First-principles data

When BiPtTe (maslovite, Pa-3) is measured, the density is 11.81 g/cm³. When maslovite (BiPtTe) is calculated with r²SCAN, the mass per unit volume is 11.62 g cm⁻³, the energy relative to competing phases is -7 meV/atom, the cohesive energy (E_coh) is 3.78 eV atom⁻¹ and the electronic DOS g(E_F) is 0.47 per eV per atom.

In experiments on GdS2 (phase not stated), the density is 5.98 g/cm³ (x-ray). We ran r²SCAN+rVV10 on monoclinic GdS2 in P21/c, no. 14 and found that its mass per unit volume is 5.99 g cm⁻³, its energy relative to competing phases is 1 meV/atom and its cohesive energy (E_coh) is 5.51 eV atom⁻¹.

As measured, ZnIn2S4 (R3m) has a density of 4.42 g/cm³ ((III)a layered polytype). We ran r²SCAN+rVV10 on rhombohedral ZnIn2S4 in R3m and found that its mass per unit volume is 4.42 g cm⁻³, its energy relative to competing phases is 79 meV/atom and its cohesive energy (E_coh) is 3.51 eV atom⁻¹.

We ran r²SCAN+U on orthorhombic AgCaO4V in Pnma, no. 62 and found that its mass per unit volume is 4.50 g cm⁻³ and its energy relative to competing phases is -9 meV/atom.

In the lab, CTa2 (P-3m1) shows a density of 15.1 g/cm³ (298 K). We ran r²SCAN on alpha-CTa2 in P-3m1, no. 164 and found that its mass per unit volume is 14.97 g cm⁻³, its energy relative to competing phases is -108 meV/atom and its electronic DOS g(E_F) is 0.21 per eV per atom.

When CaO2 (I4/mmm) is measured, the density is 3.23 g/cm³. When tetragonal CaO2 in I4/mmm, no. 139 is calculated with r²SCAN, the mass per unit volume is 3.32 g cm⁻³, the energy relative to competing phases is 81 meV/atom and the cohesive energy (E_coh) is 4.65 eV atom⁻¹.

We ran r²SCAN on atokite (Pd3Sn) and found that its mass per unit volume is 11.33 g cm⁻³, its energy relative to competing phases is -42 meV/atom, its cohesive energy (E_coh) is 4.37 eV atom⁻¹ and its electronic DOS g(E_F) is 0.21 per eV per atom.

We ran PBEsol on Co2ZnSi in P4/mmm and found that its mass per unit volume is 8.13 g cm⁻³, its energy relative to competing phases is -14 meV/atom and its electronic DOS g(E_F) is 0.53 per eV per atom.